{"compound": "Ba3Ti2SnO9", "space_group": "Amm2", "method": "LAK", "effective mass of electrons [mₑ]": 2.37}
{"compound": "LiOH (anhydrous lithium hydroxide)", "space_group": "P4/nmm", "system": "+2% isotropic strain within the (001) plane", "method": "r2SCAN meta-GGA", "effective mass of electrons [mₑ]": 0.65}
{"compound": "Bi3AsSe6", "system": "2D sheet, +1.2% uniaxial strain along the shortest lattice vector", "method": "r2SCAN meta-GGA", "effective mass of electrons [mₑ]": 0.14}
{"compound": "Zn3S2Se", "space_group": "P3m1", "system": "+4.5% isotropic strain within the (0001) plane", "method": "GLLB-SC", "effective mass of electrons [mₑ]": 0.16}
{"compound": "Pb3Sn2O7", "space_group": "I4/mmm", "method": "GGA-PBEsol", "effective mass of electrons [mₑ]": 0.34}
{"compound": "SnSi11", "space_group": "Cm", "system": "-2.25% uniaxial strain along [001]", "method": "DFT-LDA", "remark": "doubtful", "effective mass of electrons [mₑ]": 0.26}
{"compound": "Sc2O3 (scandium sesquioxide)", "space_group": "Ia-3", "system": "using the In2O3 cell parameters", "method": "r2SCAN meta-GGA", "effective mass of electrons [mₑ]": 1.37}
{"compound": "perovskite strontium tin oxide", "space_group": "Pnma", "system": "uniaxial strain ∥ [010]: +2%, transverse dimensions constant", "method": "revPBE+D3(BJ)", "effective mass of electrons [mₑ]": 0.40}